Simulation summary

* BaNb2O4 (Pbcn): r2SCAN crystallographic density D<sub>x</sub> 6.40 g/cm³, energy above the convex hull of competing phases 57 meV/atom, E<sub>coh</sub> per atom 6.58 eV atom⁻¹
* lithium zirconium nitride (LiZr<sub>2</sub>N<sub>3</sub>) (#15): r2SCAN crystallographic density D<sub>x</sub> 5.47 g/cm³, energy above the convex hull of competing phases 18 meV/atom, E<sub>coh</sub> per atom 6.23 eV atom⁻¹
* Ba<sub>2</sub>CBi (#9): r2SCAN+rVV10 crystallographic density D<sub>x</sub> 6.01 g/cm³, E<sub>coh</sub> per atom 4.45 eV atom⁻¹
* RuRh (C2/m): r2SCAN crystallographic density D<sub>x</sub> 12.44 g/cm³, energy above the convex hull of competing phases 21 meV/atom, E<sub>coh</sub> per atom 5.86 eV atom⁻¹, D(E<sub>F</sub>) 1.14 per eV per atom
* Nb-Fe-Al compound Nb<sub>3</sub>Fe<sub>3</sub>Al<sub>2</sub> (#166): r2SCAN crystallographic density D<sub>x</sub> 7.10 g/cm³, energy above the convex hull of competing phases 48 meV/atom, E<sub>coh</sub> per atom 5.27 eV atom⁻¹, D(E<sub>F</sub>) 0.71 per eV per atom
* Zr<sub>2</sub>Si<sub>2</sub>AsSe (#129): r2SCAN crystallographic density D<sub>x</sub> 5.91 g/cm³, energy above the convex hull of competing phases 26 meV/atom, E<sub>coh</sub> per atom 5.37 eV atom⁻¹, D(E<sub>F</sub>) 0.22 per eV per atom
* Pd6Ge2Te (Pnma): r2SCAN+rVV10 crystallographic density D<sub>x</sub> 10.38 g/cm³, energy above the convex hull of competing phases 78 meV/atom, E<sub>coh</sub> per atom 4.55 eV atom⁻¹, D(E<sub>F</sub>) 0.40 per eV per atom
* TaW<sub>2</sub>C<sub>2</sub>N (#38), non-spin-polarized: r2SCAN crystallographic density D<sub>x</sub> 15.39 g/cm³, E<sub>coh</sub> per atom 7.85 eV atom⁻¹, D(E<sub>F</sub>) 0.109 per eV per atom
* RaCu4Se3 (Cmcm): r2SCAN crystallographic density D<sub>x</sub> 7.20 g/cm³, energy above the convex hull of competing phases 30 meV/atom, E<sub>coh</sub> per atom 3.75 eV atom⁻¹
* Pd-Be-Al compound Pd<sub>9</sub>Be<sub>7</sub>Al<sub>2</sub> (#65): r2SCAN crystallographic density D<sub>x</sub> 8.36 g/cm³, energy above the convex hull of competing phases 29 meV/atom, E<sub>coh</sub> per atom 4.55 eV atom⁻¹, D(E<sub>F</sub>) 0.26 per eV per atom
* ruthenium tungsten sulfide (RuW<sub>18</sub>S<sub>35</sub>) (#156): vdW-DF3-opt2 crystallographic density D<sub>x</sub> 7.87 g/cm³
* Ti<sub>4</sub>Nb<sub>2</sub>InB<sub>10</sub>S<sub>2</sub> (#187): r2SCAN crystallographic density D<sub>x</sub> 5.30 g/cm³, energy above the convex hull of competing phases 30 meV/atom, E<sub>coh</sub> per atom 6.38 eV atom⁻¹, D(E<sub>F</sub>) 0.22 per eV per atom
* strontium gallium telluride (Sr<sub>7</sub>Ga<sub>2</sub>Te<sub>8</sub>) (#166): r2SCAN crystallographic density D<sub>x</sub> 4.75 g/cm³, energy above the convex hull of competing phases 123 meV/atom, E<sub>coh</sub> per atom 3.75 eV atom⁻¹, D(E<sub>F</sub>) 0.24 per eV per atom
* zirconium cobalt boride (Zr<sub>3</sub>Co<sub>11</sub>B<sub>4</sub>) (#191): r2SCAN crystallographic density D<sub>x</sub> 8.03 g/cm³, energy above the convex hull of competing phases 93 meV/atom, E<sub>coh</sub> per atom 5.53 eV atom⁻¹, D(E<sub>F</sub>) 0.81 per eV per atom
* strontium neodymium aluminum oxide (SrNd<sub>2</sub>Al<sub>2</sub>O<sub>7</sub>) (#139): HSE06 crystallographic density D<sub>x</sub> 6.45 g/cm³, energy above the convex hull of competing phases -10 meV/atom
* cobalt platinum copper germanide (Co<sub>31</sub>Pt<sub>9</sub>Cu<sub>6</sub>Ge<sub>2</sub>) (#8): r2SCAN crystallographic density D<sub>x</sub> 11.90 g/cm³, energy above the convex hull of competing phases 49 meV/atom, E<sub>coh</sub> per atom 4.83 eV atom⁻¹, D(E<sub>F</sub>) 0.46 per eV per atom
* MgInAsTe (Pca21): r2SCAN+rVV10 crystallographic density D<sub>x</sub> 4.64 g/cm³, energy above the convex hull of competing phases 39 meV/atom, E<sub>coh</sub> per atom 3.16 eV atom⁻¹
* ThMgSbN (#166): r2SCAN crystallographic density D<sub>x</sub> 7.08 g/cm³, energy above the convex hull of competing phases 104 meV/atom, E<sub>coh</sub> per atom 4.97 eV atom⁻¹
* CaScBO4 (Pnma): r2SCAN crystallographic density D<sub>x</sub> 3.34 g/cm³, energy above the convex hull of competing phases 80 meV/atom, E<sub>coh</sub> per atom 6.66 eV atom⁻¹
* VO<sub>2</sub>(IO<sub>3</sub>) (#9): r2SCAN+D4 crystallographic density D<sub>x</sub> 4.45 g/cm³, energy above the convex hull of competing phases 33 meV/atom
* Ba4Sr2C9 (C2/m): r2SCAN crystallographic density D<sub>x</sub> 4.73 g/cm³, energy above the convex hull of competing phases 20 meV/atom, E<sub>coh</sub> per atom 5.48 eV atom⁻¹
* Ni-Pt compound Ni<sub>4</sub>Pt (#87): r2SCAN crystallographic density D<sub>x</sub> 12.30 g/cm³, energy above the convex hull of competing phases 5 meV/atom, E<sub>coh</sub> per atom 4.92 eV atom⁻¹, D(E<sub>F</sub>) 1.11 per eV per atom
* Cu(BF4)F2 (C2/m): r2SCAN+rVV10 crystallographic density D<sub>x</sub> 3.47 g/cm³, energy above the convex hull of competing phases 25 meV/atom, E<sub>coh</sub> per atom 4.30 eV atom⁻¹
* Sc10Ge6N (P-31m): r2SCAN crystallographic density D<sub>x</sub> 4.69 g/cm³, E<sub>coh</sub> per atom 5.11 eV atom⁻¹, D(E<sub>F</sub>) 0.454 per eV per atom